Calculated properties

transition-state theory on r²SCAN+rVV10 run on bare ruthenium(0001), reaction Ru(EtCp)2 → C14H17Ru* + H* (by C-H scission; Ru(EtCp)2 = bis(ethylcyclopentadienyl)ruthenium) at a full inhibitor layer of (3-aminopropyl)triethoxysilane (bound by APTES → SiC9H22NO3* + ½ H2; 1.3 per nm²), 1.57 nm² periodic slab, gas held at 10 Pa (remark: not checked against measurements; the inhibitors move aside, over an unknown barrier; with estimated vibrations) finished: E_a(from adsorbed state, 250 °C) in the Arrhenius rate law = 0.43 eV, log₁₀ of the Arrhenius prefactor for the surface reaction starting from the adsorbed state, in s⁻¹, at 250 °C = 12.8, log10 of the first-order rate constant for reaction of the adsorbed species, in s⁻¹, at 250 °C = 8.7, log k_b (base 10, backward reaction, s⁻¹) at 250 °C = 4.3, log10 of the reactive sticking probability at 250 °C = -1.2
transition-state theory on HSE06-D3(BJ)//r²SCAN+rVV10 run on amorphous SiO2 with 4.1 OH per 100 Å² of surface, reaction O-H* + MoO2Cl2 → O-MoO2Cl* + HCl at a full inhibitor layer of (dimethylamino)dimethyl(3,3,3-trifluoropropyl)silane (bound by SiMe2(C2H4CF3)(NMe2) + H* → SiC5H10F3* + C2H7N; 2.1 per nm²), 1.45 nm² periodic slab, gas held at 10 Pa (remark: not checked against measurements; an unconfirmed saddle; one patch of a glass that a learned potential made; the slab has a lower form; with estimated vibrations) finished: E_a(from adsorbed state, 400 °C) in the Arrhenius rate law = 0.78 eV, log10 of the first-order rate constant for reaction of the adsorbed species, in s⁻¹, at 400 °C = 5.8, log k_b (base 10, backward reaction, s⁻¹) at 400 °C = 11.6, log10 of the reactive sticking probability at 400 °C = -7.6
transition-state theory on optB88-vdW//r²SCAN+rVV10 run on a-HfO2 (F coverage: 6.7 nm⁻²), reaction Ru(tmm)(CO)3 → Ru(tmm)(CO)2* + CO (Ru(tmm)(CO)3 = tricarbonyl(trimethylenemethane)ruthenium) at a full inhibitor layer of aniline (bound by aniline → aniline*; 3.3 per nm²), less one molecule per cell,, 1.19 nm² periodic slab, gas held at 10 Pa (remark: not checked against measurements; one patch of a glass that a learned potential made; the slab has a lower form; with estimated vibrations) finished: E_a(from adsorbed state, 250 °C) in the Arrhenius rate law = 1.91 eV, log10 of the first-order rate constant for reaction of the adsorbed species, in s⁻¹, at 250 °C = -5.7, log k_b (base 10, backward reaction, s⁻¹) at 250 °C = 9.8, log10 of the desorption rate constant of the gaseous product in s⁻¹ at 250 °C = 13.0, log10 of the reactive sticking probability at 250 °C = -15.2
transition-state theory on rev-vdW-DF2//r²SCAN+rVV10 run on amorphous MoO3 with 4.1 OH per nm² (a model of molybdenum's native oxide), reaction O-H* + MoO2Cl2 → O-MoO2Cl* + HCl at a full inhibitor layer of acetic acid (bound by AcOH + OH* → C2H3O2* + H2O; 4.1 per nm²), less one molecule per cell,, 1.46 nm² cell, gas at 10 Pa (remark: not checked against measurements; a structure isn't fully relaxed; from a constrained structure, not a true saddle; one patch of a glass that a learned potential made; the reference layer relaxed to a lower form; with estimated vibrations) finished: E_a(from adsorbed state, 400 °C) in the Arrhenius rate law = 0.38 eV, log10 of the first-order rate constant for reaction of the adsorbed species, in s⁻¹, at 400 °C = 10.4, log10 of the reactive sticking probability at 400 °C = -4.2
transition-state theory on r²SCAN+rVV10 run on TiN(111), with a full layer of O in the places of the next N, and H on one O in three, reaction O-H* + Hf(MeCp)2Me(OMe) → O-Hf(MeCp)2(OMe)* + CH4 (Hf(MeCp)2Me(OMe) = methoxo(methyl)bis(methylcyclopentadienyl)hafnium), 1.62 nm² cell, gas at 10 Pa (remark: this method missed its lab check on sticking probabilities; a lower path may exist) finished: E_a(from adsorbed state, 250 °C) in the Arrhenius rate law = 0.95 eV, log₁₀ of the Arrhenius prefactor for the surface reaction starting from the adsorbed state, in s⁻¹, at 250 °C = 12.4, log10 of the first-order rate constant for reaction of the adsorbed species, in s⁻¹, at 250 °C = 3.3, log k_b (base 10, backward reaction, s⁻¹) at 250 °C = -5.0, log10 of the reactive sticking probability at 250 °C = -5.0
transition-state theory on optB88-vdW//r²SCAN+rVV10 run on bare copper(111), reaction [C4H9S]* + Cu(hfac)2 → hfac* + [C4H9S]Cu(hfac) (Cu(hfac)2 = bis(hexafluoroacetylacetonato)copper) at a full inhibitor layer of butanethiol (bound by BuSH → C4H9S* + ½ H2; 6.1 per nm²), less one molecule per cell,, 1.48 nm² periodic slab, gas held at 10 Pa (remark: not checked against measurements; a surface atom is drawn up, over an unknown barrier; from a constrained structure, not a true saddle; the adsorbed precursor is ionized, so this holds only at about one per cell; with estimated vibrations) finished: E_a(from adsorbed state, 250 °C) in the Arrhenius rate law = 1.99 eV, log10 of the first-order rate constant for reaction of the adsorbed species, in s⁻¹, at 250 °C = -5.2
transition-state theory on rev-vdW-DF2//r²SCAN+rVV10 run on bare molybdenum(110), reaction Mo(CO)6 → Mo(CO)5* + CO* at a full inhibitor layer of N,N-dimethylaniline (bound by PhNMe2 → C8H10N* + ½ H2; 2.0 per nm²), 1.54 nm² periodic slab, gas held at 10 Pa (remark: not checked against measurements; from a constrained structure, not a true saddle; with estimated vibrations) finished: E_a(from adsorbed state, 250 °C) in the Arrhenius rate law = 0.37 eV, log10 of the first-order rate constant for reaction of the adsorbed species, in s⁻¹, at 250 °C = 5.4, log10 of the reactive sticking probability at 250 °C = -7.3
transition-state theory on r²SCAN+rVV10 run on a-Si3N4 with 4.3 NH2/nm² and 4.3 NH/nm², reaction [C8H17O3P]H* + MoO2Cl2 → [C8H17O3P]MoO2Cl* + HCl at a full inhibitor layer of octylphosphonic acid (bound by OctPO3H2 + NH2* → PC8H18O3* + NH3; 4.3 per nm²), less one molecule per cell,, 1.16 nm² periodic slab, gas held at 10 Pa (remark: not checked against measurements; an unconfirmed saddle; its edge-sharing tetrahedra may be unusually reactive; one patch of a glass that a learned potential made; the reference layer relaxed to a lower form; the slab has a lower form; with estimated vibrations) finished: E_a(from adsorbed state, 400 °C) in the Arrhenius rate law = 0.42 eV, log10 of the first-order rate constant for reaction of the adsorbed species, in s⁻¹, at 400 °C = 8.5, log10 of the reactive sticking probability at 400 °C = -4.9
transition-state theory on ωB97M-V//r²SCAN+rVV10 run on amorphous WO3 with 4.1 OH per nm² (a model of tungsten's native oxide), reaction O-H* + MoO2Cl2 → O-MoO2Cl* + HCl at a full inhibitor layer of trimethoxy(propyl)silane (bound by Si(nPr)(OMe)3 + H* → SiC5H13O2* + CH4O; 2.0 per nm²), 1.46 nm² cell, gas at 10 Pa (remark: not checked against measurements; from a constrained structure, not a true saddle; one patch of a glass that a learned potential made; with estimated vibrations) finished: E_a(from adsorbed state, 400 °C) in the Arrhenius rate law = 1.08 eV, log10 of the first-order rate constant for reaction of the adsorbed species, in s⁻¹, at 400 °C = 5.2, log10 of the reactive sticking probability at 400 °C = -7.5
transition-state theory on HSE06-D3(BJ)//r²SCAN+rVV10 run on hydroxylated monoclinic ZrO2(-111), with 4.5 bridging OH per nm², reaction O-H* + Ru(acac)3 → O-Ru(acac)2* + Hacac (Ru(acac)3 = tris(acetylacetonato)ruthenium), 1.33 nm² cell, gas at 10 Pa (remark: r2SCAN+rVV10 missed its lab check on sticking probabilities; a lower, reacted state exists; crowded by its periodic images) finished: E_a(from adsorbed state, 250 °C) in the Arrhenius rate law = 0.88 eV, log10 of the first-order rate constant for reaction of the adsorbed species, in s⁻¹, at 250 °C = 3.9, log k_b (base 10, backward reaction, s⁻¹) at 250 °C = 4.9, log10 of the reactive sticking probability at 250 °C = -1.8
transition-state theory on rev-vdW-DF2//r²SCAN+rVV10 run on hydroxylated rutile SnO2 (110) slab with 4.7 terminal OH/nm² and 4.7 bridging OH/nm², reaction O-H* + MoCl5 → O-MoCl4* + HCl at a full inhibitor layer of (dimethylamino)trimethylsilane (bound by SiMe3(NMe2) + H* → SiC3H9* + C2H7N; 2.3 per nm²), less one molecule per cell,, 1.29 nm² periodic slab, gas held at 10 Pa (remark: not checked against measurements; sensitive to the slab's thickness; with estimated vibrations) finished: E_a(from adsorbed state, 400 °C) in the Arrhenius rate law = 0.84 eV, log10 of the first-order rate constant for reaction of the adsorbed species, in s⁻¹, at 400 °C = 6.9, log k_b (base 10, backward reaction, s⁻¹) at 400 °C = 5.3, log10 of the reactive sticking probability at 400 °C = -2.2
transition-state theory on optB88-vdW//r²SCAN+rVV10 run on Si0.5Ge0.5(100) surface with each dimer's Si bearing OH and its Ge bearing H, on alternate sides of the dimer row, reaction O-H* + Ru(tmm)(CO)3 → O-Ru(CO)3(tmm·H)* (Ru(tmm)(CO)3 = tricarbonyl(trimethylenemethane)ruthenium) at a full inhibitor layer of (dimethylamino)trimethylsilane (bound by SiMe3(NMe2) + H* → SiC3H9* + C2H7N; 3.3 per nm²), less one molecule per cell,, 1.22 nm² periodic slab, gas held at 10 Pa (remark: not checked against measurements; one random arrangement of the alloy; with estimated vibrations) finished: E_a(from adsorbed state, 250 °C) in the Arrhenius rate law = 1.34 eV, log10 of the first-order rate constant for reaction of the adsorbed species, in s⁻¹, at 250 °C = -0.9, log k_b (base 10, backward reaction, s⁻¹) at 250 °C = 4.4, log10 of the forward turnover frequency in s⁻¹ at 250 °C, neglecting the reverse reaction = -8.2
transition-state theory on HSE06-D3(BJ)//r²SCAN+rVV10 run on wurtzite-structure (B4) CoO(0001) with 5.7 bridging OH per nm², standing in for the native oxide of cobalt, reaction [C2H3O2]* + MoCl5 → Cl* + [C2H3O2]MoCl4* at a full inhibitor layer of acetic acid (bound by AcOH + OH* → C2H3O2* + H2O; 5.7 per nm²), 1.40 nm² periodic slab, gas held at 10 Pa (remark: not checked against measurements; from a constrained structure, not a true saddle; its electronic state is in doubt; the adsorbed precursor is ionized, so this holds only at about one per cell; the top may be a constrained point on the way into the layer; with estimated vibrations) finished: E_a(from adsorbed state, 400 °C) in the Arrhenius rate law = 1.31 eV, log10 of the first-order rate constant for reaction of the adsorbed species, in s⁻¹, at 400 °C = 2.3, log10 of the forward turnover frequency in s⁻¹ at 400 °C, neglecting the reverse reaction = -7.8
transition-state theory on HSE06-D3(BJ)//r²SCAN+rVV10 run on NH2/OH/NH-terminated amorphous Si2N2O (1.7, 3.4 and 3.4 groups/nm², respectively), reaction O-H* + Hf(MeCp)2Me(OMe) → O-Hf(MeCp)2Me* + MeOH (Hf(MeCp)2Me(OMe) = methoxo(methyl)bis(methylcyclopentadienyl)hafnium), 1.18 nm² periodic slab, gas held at 10 Pa (remark: r2SCAN+rVV10 missed its lab check on sticking probabilities; its edge-sharing tetrahedra may be unusually reactive; one patch of a glass that a learned potential made; the slab has a lower form) finished: E_a(from adsorbed state, 250 °C) in the Arrhenius rate law = 0.60 eV, log10 of the first-order rate constant for reaction of the adsorbed species, in s⁻¹, at 250 °C = 5.3, log k_b (base 10, backward reaction, s⁻¹) at 250 °C = 12.9, log10 of the reactive sticking probability at 250 °C = -2.2
transition-state theory on rev-vdW-DF2//r²SCAN+rVV10 run on a-Al2O3 (F coverage: 7.2 nm⁻²), reaction HfCl4 → HfCl3* + Cl*, 1.11 nm² periodic slab, gas held at 10 Pa (remark: this method missed its lab check on sticking probabilities; an unconfirmed saddle; includes a rearrangement of the surface; one patch of a glass that a learned potential made; the slab has a lower form; with estimated vibrations) finished: E_a(from adsorbed state, 250 °C) in the Arrhenius rate law = 0.19 eV, log10 of the first-order rate constant for reaction of the adsorbed species, in s⁻¹, at 250 °C = 11.6
transition-state theory on rev-vdW-DF2//r²SCAN+rVV10 run on Cu2O(100) with 5.6 bridging OH per nm² (a model of copper's native oxide), carrying the product of O-H* + Mo(MeCp)(CO)2(NO) → O-Mo(CO)2(NO)* + MeCpH, reaction Mo(CO)2(NO)* + H2 → MoH(CO)2(NO)* + H* (with that H on an atom that held the fragment), 1.43 nm² cell, gas at 10 Pa (remark: not checked against measurements) finished: E_a(from adsorbed state, 250 °C) in the Arrhenius rate law = 0.98 eV, log10 of the first-order rate constant for reaction of the adsorbed species, in s⁻¹, at 250 °C = 3.3, log k_b (base 10, backward reaction, s⁻¹) at 250 °C = 2.7, log10 of the forward turnover frequency in s⁻¹ at 250 °C, neglecting the reverse reaction = -6.9
transition-state theory on r²SCAN+rVV10 run on distorted bare cubic TaN(100) surface, reaction Ta(NMe2)5 → Ta(NMe2)4* + NMe2* (Ta(NMe2)5 = pentakis(dimethylamido)tantalum) at a full inhibitor layer of acetic acid (bound by AcOH → C2H3O2* + ½ H2; 5.2 per nm²), less one molecule per cell,, 1.54 nm² periodic slab, gas held at 10 Pa (remark: not checked against measurements; from a constrained structure, not a true saddle; the ideal slab's distortion is peculiar to this cell; with estimated vibrations) finished: E_a(from adsorbed state, 250 °C) in the Arrhenius rate law = 1.61 eV, log₁₀ of the Arrhenius prefactor for the surface reaction starting from the adsorbed state, in s⁻¹, at 250 °C = 10.2, log10 of the first-order rate constant for reaction of the adsorbed species, in s⁻¹, at 250 °C = -5.3, log10 of the forward turnover frequency in s⁻¹ at 250 °C, neglecting the reverse reaction = -10.3
transition-state theory on r²SCAN+rVV10 run on bare tungsten(110), reaction Mo(CO)6 → Mo(CO)6* (between the inhibitors) at a full inhibitor layer of (dimethylamino)dimethyl(octyl)silane (bound by SiMe2(nOct)(NMe2) → SiC11H26N* + CH3*; 1.3 per nm²), 1.48 nm² periodic slab, gas held at 10 Pa (remark: not checked against measurements; from a constrained structure, not a true saddle; the inhibitors move aside, over an unknown barrier; the top may be a constrained point on the way into the layer; with estimated vibrations) finished: E_a(from adsorbed state, 250 °C) in the Arrhenius rate law = 0.57 eV, log₁₀ of the Arrhenius prefactor for the surface reaction starting from the adsorbed state, in s⁻¹, at 250 °C = 12.1, log10 of the first-order rate constant for reaction of the adsorbed species, in s⁻¹, at 250 °C = 6.6, log k_b (base 10, backward reaction, s⁻¹) at 250 °C = -21.6, log10 of the reactive sticking probability at 250 °C = -4.5
transition-state theory on rev-vdW-DF2//r²SCAN+rVV10 run on bare Pt(111), reaction HfCl4 → HfCl3* + Cl* at a full inhibitor layer of butylphosphonic acid (bound by BuPO3H2 → PC4H10O3* + ½ H2; 4.8 per nm²), less one molecule per cell,, 1.67 nm² cell, gas at 10 Pa (remark: not checked against measurements; an unconfirmed saddle; the reference layer relaxed to a lower form; with estimated vibrations) finished: E_a(from adsorbed state, 250 °C) in the Arrhenius rate law = 1.03 eV, log10 of the first-order rate constant for reaction of the adsorbed species, in s⁻¹, at 250 °C = 3.2, log k_b (base 10, backward reaction, s⁻¹) at 250 °C = 5.2, log10 of the forward turnover frequency in s⁻¹ at 250 °C, neglecting the reverse reaction = 3.2